DFT results

DFT-PBEsol predicts that Cs2MgPbTe4 (space group #121) (remark: doubtful) has a static relative permittivity of 12.4.
r²SCAN+D4 predicts that Ag5BrI4 (space group #139) (-2% (110) biaxial strain) has a cell volume per atom of 26.8 Å³ per atom.
N12 gives MgMn4Sn (space group #216) a formation energy per atom of 0.06 eV atom⁻¹.
DFT-PBEsol gives NaLi2F3 (space group #139) a formation energy per atom of -2.77 eV atom⁻¹.
DFT-PBEsol gives Sc2GaC (space group #160) a mean density of states in a window of roughly ±0.2 eV centred on E_F of 0.571 states/eV per atom, an average band velocity magnitude at E_F of 2.991 10⁵ m/s, a G_VRH of 41.17 GPa, a Hill-averaged Young's modulus of 107.5 GPa, a single-crystal elastic constant C11 of 167.8 GPa and a single-crystal elastic constant C12 of 75.00 GPa.
rMS-RPBEl gives CsKSeS (space group #156) a formation energy per atom of -0.96 eV atom⁻¹.
hybrid DFT (HSE06) gives Hf6O (space group #162) (remark: without LO-TO splitting) a highest optical phonon frequency at Γ of 426 cm^-1.
DFT-PBEsol predicts that Sr2NBr (space group R-3m) has a G_VRH of 30.10 GPa, a Hill-averaged Young's modulus of 75.31 GPa, a single-crystal elastic constant C11 of 95.75 GPa, a single-crystal elastic constant C12 of 30.55 GPa, a single-crystal elastic constant C13 of 27.77 GPa and a single-crystal elastic constant C33 of 90.66 GPa.
hybrid DFT (HSE06) predicts that YNi2Zn (space group #166) has a formation energy per atom of -0.38 eV atom⁻¹.
SCAN predicts that luzonite-type InGa3P4 (space group #215) has a cell volume per atom of 21.7 Å³ per atom.
M06-SX predicts that BaMgIn3 (space group #119) (+1% (001) biaxial strain) has a mean density of states in a window of roughly ±0.2 eV centred on E_F of 0.256 states/eV per atom, an E_strained − E_unstrained of 0.851 meV/atom and an average in-plane stress (tensile positive) of 0.423 GPa.
DFT-PBEsol predicts that ScRuNiSn (space group #216) (remark: without LO-TO splitting) has a highest optical phonon frequency at Γ of 246 cm^-1.